formula & space group & theory & result \\
\hline
Ta3Mn3C & I41md & r2SCAN & calculated energy gap 0.00 eV \\
Ga3Se4 & P2 & r²SCAN+rVV10 & mass per unit volume 4.91 g/cc; energy relative to competing phases 83 meV per atom; cohesive energy 3.45 eV atom⁻¹ \\